Simulation summary

- ordered Al0.5Ga0.5N (P-6m2), 1 + 1 superlattice: DFT-PBE electron effective mass 0.20 m0
- ordered Zr0.5Ti0.5 (P-3m1), 2 + 2 superlattice: PET-MAD-S 1.6 (machine-learned potential) V/N 20.6 Å3/atom
- VTeSe, sheet: PBE+D3(BJ) maximum spin magnetic moment on a single atom 0.907 μ_B
- AgCu2Sn (Pmm2): MACE-MPA-0 (machine-learned potential) heat of formation 0.06 eV/atom
- MnFeCo (I4mm): DFT-PBE (remark: doubtful: the cells may be in different spin or electronic states, so their differences needn't come from the stated change) density of electronic states g(E) within roughly 0.4 eV on either side of the Fermi level 1.420 states/eV per atom, spin polarization ratio near the Fermi energy -21.21 %, maximum spin magnetic moment on a single atom 1.982 μ_B
- ordered Sn0.75Si0.125Ge0.125 (P-4m2), 1 + 1 superlattice: DFT-PBEsol crystal density 5.410 g/cm^3, mean nearest-neighbour (NN) spacing 2.693 angstrom, length of lattice vector a 4.445 angstrom, cell parameter along the c axis 12.63 angstrom, mean separation ⟨d⟩ between silicon and its 4 closest neighbors 2.644 angstrom, mean separation ⟨d⟩ between germanium and its 4 closest neighbors 2.676 angstrom
- ordered In0.5Ga0.5S, freestanding sheet: PBE+D3 (remark: doubtful) IP 6.22 eV
- SnBiSbTe4, freestanding sheet: rev-vdW-DF2 IP 5.17 eV
- WSeTe, freestanding sheet, two layers, turned 180°, Se over Te: HSE03 computed direct band gap 1.024 eV
- Pb2Sn2S2TeSe (Pmm2), 1 + 1 superlattice: MACE-MPA-0 (machine-learned potential) heat of formation -0.43 eV/atom
- HfZrW2N4 (P-6m2), 1 + 1 superlattice: revTPSS density of electronic states g(E) within roughly 0.4 eV on either side of the Fermi level 0.187 states/eV per atom
- ordered Cd0.5Zn0.5S (P3m1): DFT-PBEsol V/N 21.8 Å3/atom
- Ru2IrCo (I4/mmm): DFT (LDA) computed band-gap energy 0.00 eV
- GeZrO4 (Pc): DFT-PBEsol ⟨ε_∞⟩ 5.019, directionally averaged long-wavelength refractive index 2.240
- SrGaSi (Pmna), 2 + 2 superlattice: DFT-PBEsol V/N 23.3 Å3/atom
- Cd4S2TeSe (P-4m2), 1 + 1 superlattice: DFT-PBEsol (remark: doubtful) hole eff. mass (directional harmonic avg.) 0.167 m0